DFT results

When the (100) surface of YBiSe (P4/nmm) (10.6 Å film) is calculated with AM05, the work function Φ is 4.4 eV.
When a neutral vacant Zn site (3-fold site) in orthorhombic Sr3Pt4Zn4 (Immm) (33-atom cell, from the pure elements) is calculated with GAM (remark: doubtful: it includes the strain energy of another functional's geometry), the E_form is 0.7 eV.
We ran PBEsol+DMFT on Hf on the Cr site in L12 CrPt3 (1 in 8) and found that its max. long-lived d moment (PM state) is 3.625 μB and its maximum instantaneous local moment of a d shell is 3.840 μB.
When La8AuZn2 (C2/m) is calculated with DFT (r2SCAN), the density of states within about 0.4 eV of the Fermi energy is 1.046 states/eV per atom.